Calculated properties

formula, system, functional, remark, result
interstitial O at the Σ5 (210)[001] symmetric tilt grain boundary in CsCl-type RuAl, 2.51 solute atoms per nm², LAK + Landauer transport, the same calculation in r2SCAN missed its lab check on pure metals' clean boundaries; may not be converged, additional specific resistance due to the solute 0.34 fΩ m²; RA 2.29 fΩ m²; mean probability of electron backscattering at the interface 75.3 %; specific Landauer conductance (per unit area) 0.3286 ×10¹⁵ S/m²
hcp-Ru asymmetric 70° (10 -6 -4 1)/(8 -6 -2 -9) grain boundary with N impurities, "lowest-energy configuration from the search, coverage 3.97 nm⁻²", r2SCAN + Landauer transport, this method missed its lab check on pure metals' clean boundaries; the solute changed the boundary's structure; a lower structure may exist, additional specific resistance due to the solute 0.084 fΩ m²; RA 0.843 fΩ m²; 1 − T̄ for electrons incident from the (10 -6 -4 1) grain (T̄ = mean transmission probability) 54.3 %; 1 − T̄ for electrons incident from the (8 -6 -2 -9) grain (T̄ = mean transmission probability) 59.8 %; specific Landauer conductance (per unit area) 0.6771 ×10¹⁵ S/m²